Computed values

1. amorphous Ta2O5 with 4.7 OH per nm², reaction O-H* + Hf(MeCp)2Me(OMe) → O-Hf(MeCp)2(OMe)* + CH4 (Hf(MeCp)2Me(OMe) = methoxo(methyl)bis(methylcyclopentadienyl)hafnium), 1.27 nm² cell, gas at 10 Pa: transition-state theory on r2SCAN+rVV10 (remark: this method missed its lab check on sticking probabilities; one patch of a glass that a learned potential made; the slab has a lower form) log10(k_−1/s⁻¹) for the reverse step at 250 °C -7.5, log10 of the reaction probability at 250 °C 0.0